formula & space group & system & theory & result & lab value \\
\hline
WMo3SSe7 & Pm & - & HSE06+D3(BJ) & theoretical minimum direct energy gap 1.751 eV & - \\
Al$_{2}$Se$_{3}$S$_{2}$ & No. 8 & -2% uniaxial strain along [010] & vdW-DF-cx & theoretical E$_{gap}$ 1.67 eV & - \\
Co$_{2}$Ti$_{3}$Ge$_{4}$ & No. 12 & - & PBEsol+DMFT & long-time d-shell moment in the paramagnet (maximum over sites) 0.194 μ_B; maximum instantaneous local moment of a d shell 1.654 μ_B; QP mass enhancement 1.292 & - \\
diarsenic tritelluride (As$_{2}$Te$_{3}$) & No. 167 & - & r2SCAN & ρ 5.806 g/cm^3; average nearest-neighbour interatomic distance 2.837 Å; a-axis length 7.228 Å; lattice parameter c 20.20 Å; ⟨d⟩ from the As site to its 6 NNs 2.908 Å & As2Te3 (monoclinic, C2/m): density = 6.25 g/cm³ \\